DFT results

crystal, symmetry, theory, magnitude of the largest Pa magnetic moment within atomic spheres [μB]
orthorhombic RbPa2S5, Immm, HSE, 0.91